Calculated properties

gaseous Co(CO)3(NO), name: tricarbonyl(nitrosyl)cobalt | CCSD(T)//ωB97X-D3(BJ) (remark: not checked against measurements) | adiabatic EA: 1.12 eV | anion vertical detachment energy: 1.90 eV
gaseous TiF4(NCMe), name: (acetonitrile)tetrafluorotitanium | CCSD(T)//ωB97X-D3(BJ) (remark: not checked against measurements; the ion may have a lower form) | adiabatic electron affinity for forming the anion as weakly bound fragments: 1.59 eV
gaseous CoCp(CO)(NMe3), name: carbonyl(cyclopentadienyl)(trimethylamine)cobalt | ωB97M-V//ωB97X-D3(BJ) (remark: not checked against measurements; a ground state's spin is unsure; spin-contaminated) | adiabatic electron affinity for forming the anion as weakly bound fragments: 0.41 eV
gaseous MoCl4(NCMe)2, name: bis(acetonitrile)tetrachloromolybdenum | B2GP-PLYP-D3(BJ)//ωB97X-D3(BJ) (remark: not checked against measurements; the ion may have a lower form) | adiabatic EA: 2.47 eV